WC run on BiI₂O₂Y, Te replacing I (Te_{I}) (next to 1 Bi, 4 I, 4 O and 4 Y) in a sheet, 1/8 substitution (remark: doubtful) finished: E_vac − EF = 5.9 eV
DFT (LDA) run on VMo2 (space group Cmcm), (010) surface, 13.0 Å film finished: E_vac − EF = 4.8 eV
DFT (LDA) run on Al₂GeS(110) slab (space group I4̄2d, No. 122), 5.9 Å thin film finished: E_vac − EF = 5.0 eV
r2SCAN+SOC run on NbW₂(100) slab (space group Cmmm, No. 65), 9.5 Å thin film finished: E_vac − EF = 4.2 eV
DFT (LDA) run on Ir₂Si₂Sr(100) slab (space group I4/mmm, No. 139), 4.1 Å thin film finished: E_vac − EF = 4.3 eV
BEEF-vdW run on Al₄CoGe₂Y₂, thin (001)-oriented layer, thickness ≈ 10 Å, indices referred to the ordered cell, La substituted for the outermost Y finished: E_vac − EF = 2.8 eV
hybrid DFT (HSE06) run on Hf₂Si₄Ta₃(100) slab (space group P2₁/c, No. 14), 12.8 Å thin film finished: E_vac − EF = 4.7 eV
DFT (LDA) run on Fe4Pt3Ni (space group P4/mmm), (110) surface, 5.6 Å film finished: E_vac − EF = 5.0 eV
r2SCAN+D3(BJ)-ATM run on Ir₂V(001) slab (space group I4₁/amd, No. 141), 5.8 Å thin film finished: E_vac − EF = 5.1 eV
DFT-PBEsol run on BaGaPd, thin (110)-oriented layer, thickness ≈ 10 Å, indices referred to the ordered cell, La substituted for the outermost Ba finished: E_vac − EF = 2.8 eV
hybrid DFT (HSE06) run on Au₃Yb(100) slab (space group Pmmn, No. 59), 7.4 Å thin film finished: E_vac − EF = 4.0 eV
hybrid DFT (HSE06) run on Ag₈AuPt₂(100) slab (space group C2/m, No. 12), 14.0 Å thin film finished: E_vac − EF = 4.8 eV
rMS-RPBEl run on P₂YZr(101̄0) slab (space group R3̄m, No. 166), 5.5 Å thin film finished: E_vac − EF = 3.6 eV
SG4 run on Ta2W3Mo4 (space group P-3m1), (11-20) surface, 6.7 Å film finished: E_vac − EF = 4.7 eV
optB86b-vdW run on CaMg₃Sr₂, thin (110)-oriented layer, slab thickness of about 9 Å, surface indexed in the ordered cell finished: E_vac − EF = 3.1 eV
BLYP run on AlCaZn(100) slab (space group Imm2, No. 44), 9.0 Å thin film finished: E_vac − EF = 2.7 eV